Within BLYP, Ti4Pt3CoSi8 [Pm] is found to have a theoretical energy band gap of 0.0 eV.

Within AM05, ordered Mg0.5Zn0.5O [Pmc2_1] (+2% [100] uniaxial strain) is found to have a volume of 12 Å³ per atom.

1T-platinum diselenide [P-3m1] (ε_biax = +2% in the (0001) plane) was studied in PBE+D3(BJ), where its strain perpendicular to the (0001) plane equals -2.587 %.

Within PBE, MnFe2Ni9 [P-3m1] (-3% biaxial strain in the (0001) plane) is found to have a magnetic moment per atom of 1.2 μB per atom.

Ti2Si3C5 [R3m] (+1.6% uniaxial strain along [1-100], other dimensions held) was studied in r2SCAN (remark: doubtful), where its electron effective mass m* equals 0.76 m_0.

Within rVV10, ReSSe [P-6m2] (remark: without LO-TO splitting) is found to have a highest phonon wavenumber at q = 0 (without LO–TO splitting) of 335 cm^-1.

Within PET-OMAD-S+D3(BJ) (machine-learned potential), the hafnium zirconium tin sulfide HfZrSn2S8 [P3m1] (ε_biax = -0.8% in the (0001) plane) is found to have a strain energy Es of 1.470 meV per atom and a direction-averaged in-plane stress σip (positive for tension) of -1.415 GPa.

ordered AlSe0.5S0.5 [P-6m2] (ε_biax = +0.75% in the (0001) plane) was studied in PBE+D3(BJ), where its volume equals 23 Å³ per atom.